First-principles data

O at the Σ13 (320)[001] symmetric tilt grain boundary in fcc Cu, one solute atom per 0.69 nm²
functional: DFT (PBEsol)
remark: the same calculation in r2SCAN missed its lab check
segregation energy from interstitial solution in bulk copper to the energetically most favourable site (negative if bound): -1.16 eV